First-principles data

* hydroxylated monoclinic HfO2(001), with 7.6 bridging OH per nm², O atom (bonded to N, and to Hf of the surface) of intact adsorbed N2O, coverage 0.95 per nm²: r2SCAN+rVV10 O–N bond length 1.19 Å, d(O–Hf_surf) 2.59 Å, height above the topmost non-hydrogen atom of the adsorbate-free surface 1.1 Å